Computed values

Compound; System; Functional; Remark; Adatom detachment energy (one atom, final state an isolated adatom) [eV]
3-atom Co cluster on the bare α-MoO3(010) surface; putative global minimum, unreacted with the surface; PBEsol; "the same calculation in r2SCAN+rVV10 missed its lab check; an atom lies within the surface; may include a change of the surface itself; includes the cost of raising sunken adatoms to the surface"; -0.59